First-principles data

When LaBi2O4Cl in P4/mmm is calculated with r2SCAN+rVV10, the lowest optical vibration is 53 cm⁻¹, the highest vibration at Γ, with the longitudinal shift is 530 cm⁻¹ and the total width of the hyperbolic ranges is 238 cm⁻¹.

When CaPb2Br6 in P-62m is calculated with r2SCAN+rVV10, the lowest optical vibration is -20 cm⁻¹ and the top vibration frequency is 205 cm⁻¹.

We ran r2SCAN+rVV10 on CsKF2 in Fm-3m and found that its lowest optical vibration is 110 cm⁻¹ and its width of negative permittivity between 30 and 330 cm⁻¹ is 152 cm⁻¹.

When TiB2O5 in Amm2 is calculated with r2SCAN+rVV10, the lowest optical vibration is -128 cm⁻¹ and the highest vibration at Γ, with the longitudinal shift is 1556 cm⁻¹.

When PrYCl6 in P-6 is calculated with r2SCAN+rVV10, the lowest optical vibration is 98 cm⁻¹, the lowest polar vibration is 167 cm⁻¹ and the width of negative permittivity between 30 and 330 cm⁻¹ is 82 cm⁻¹.

We ran r2SCAN+rVV10 on Cs6O2Te in P31m and found that its lowest optical vibration is 4 cm⁻¹, its highest vibration at Γ, with the longitudinal shift is 348 cm⁻¹ and its total width of the hyperbolic ranges is 150 cm⁻¹.

When AcOI in P4/nmm is calculated with r2SCAN+rVV10, the lowest optical vibration is 68 cm⁻¹, the highest vibration at Γ, with the longitudinal shift is 498 cm⁻¹, the total width of the hyperbolic ranges is 205 cm⁻¹ and the lowest polar vibration is 74 cm⁻¹.

We ran r2SCAN+rVV10 on CuC2N3 in Cmcm and found that its lowest optical vibration is 15 cm⁻¹, its highest vibration at Γ, with the longitudinal shift is 2397 cm⁻¹, its total width of the hyperbolic ranges is 164 cm⁻¹ and its lowest polar vibration is 43 cm⁻¹.

When NaBiSn2Te4 in C2/m is calculated with r2SCAN+rVV10, the lowest optical vibration is 34 cm⁻¹ and the highest vibration at Γ, with the longitudinal shift is 156 cm⁻¹.

When KSbTe2 in Fd-3m is calculated with r2SCAN+rVV10, the lowest optical vibration is 7 cm⁻¹ and the highest vibration at Γ, with the longitudinal shift is 159 cm⁻¹.

We ran r2SCAN+rVV10 on BaSrNCl in P21/m and found that its lowest optical vibration is 72 cm⁻¹, its highest vibration at Γ, with the longitudinal shift is 438 cm⁻¹ and its total width of the hyperbolic ranges is 283 cm⁻¹.

We ran r2SCAN+rVV10 on CaZr(BO3)2 in R-3 and found that its lowest optical vibration is 154 cm⁻¹, its highest vibration at Γ, with the longitudinal shift is 1396 cm⁻¹ and its total width of the hyperbolic ranges is 406 cm⁻¹.

We ran r2SCAN+rVV10 on NaTl3Se4 in P4/mcc and found that its lowest optical vibration is 15 cm⁻¹, its highest vibration at Γ, with the longitudinal shift is 201 cm⁻¹ and its frequency of Na in step with its own copies is 99 cm⁻¹.

When Ba2SrI6 in P-62m is calculated with r2SCAN+rVV10, the lowest optical vibration is 46 cm⁻¹ and the top vibration frequency is 140 cm⁻¹.

When Li3TlCl6 in C2/m is calculated with r2SCAN+rVV10, the lowest optical vibration is 84 cm⁻¹, the highest vibration at Γ, with the longitudinal shift is 391 cm⁻¹, the total width of the hyperbolic ranges is 242 cm⁻¹ and the lowest polar vibration is 87 cm⁻¹.

When ZrV2H3 in Cc is calculated with r2SCAN, the lowest optical vibration is 140 cm⁻¹, the highest vibration at Γ, without the longitudinal shift is 1511 cm⁻¹ and the frequency of H in step with its own copies is 1290 cm⁻¹.